Computed values

Crystal  System  Method  Remark  Result
O interstitial in low-density amorphous InGaZnO4 (5.24 g/cm³)  charge 0, as a peroxide ion, with O bonded to In at 2.15 Å, In at 2.43 Å, and O bonded to In at 2.15 Å, In at 2.23 Å  r2SCAN  a learned potential made the glass  O–O bond distance 1.520 Å; highest harmonic frequency from a partial Hessian of the defect atoms only 842 cm-1; mean atoms-in-molecules (AIM) charge of that oxygen -0.71 e
interstitial O in amorphous Ga-Zn oxide (Ga:Zn = 5:1)  at a site where it rests at charge 0 as a peroxide ion, with O bonded to Ga at 1.82 Å, and O bonded to Zn at 1.92 Å, Ga at 1.92 Å  HSE06  a learned potential made the glass; not checked against measurements, and a related check on crystals missed; a single hole may be bound too weakly; one site in one model  (0/-1) thermodynamic transition level below the conduction band edge 1.59 eV; (-1/-2) thermodynamic transition level below the conduction band edge 1.88 eV; acceptor ionization energy (0/-1) 1.90 eV; (-1/-2) thermodynamic transition level above the valence band edge 1.62 eV
the gas-phase reaction SbMe2(tBu) → SbMe2 + tBu  -  a collision-limit estimate on r²SCAN-D4//PBE0-D3(BJ)  not checked against measurements  common logarithm of an upper bound on the high-pressure-limit rate constant in s⁻¹ at 200 °C -0.3; common logarithm of an upper bound on the high-pressure-limit rate constant in s⁻¹ at 300 °C 3.2; common logarithm of an upper bound on the high-pressure-limit rate constant in s⁻¹ at 400 °C 5.7
half-Heusler MgAuSn  geometry optimized at the r²SCAN level  r²SCAN + Boltzmann transport with a constant mean free path  not checked against measurements  three-axis average of the transverse orbital MR at a field-mean free path product of 100 T nm 0.74 %; three-axis average of the transverse orbital MR at a field-mean free path product of 1000 T nm 23 %; longitudinal Lorentz-force magnetoresistance Δρ/ρ0 (three-axis mean, B × mean free path = 100 T nm) 0.87 %; longitudinal Lorentz-force magnetoresistance Δρ/ρ0 (three-axis mean, B × mean free path = 1000 T nm) 20 %